DFT results

[sX-LDA] rhombohedral BaSiF6 [R-3]: calculated lowest direct bandgap = 10.27 eV, hole effective mass m_h* harmonically averaged over directions = 3.024 m₀, 50th-percentile optical transition energy = 19.79 eV